First-principles data

Q: What does DFT (r2SCAN) give for ZrTiFe2Ir2Ga2 [I222]?
A: The V/N is 14.1 Å³/atom.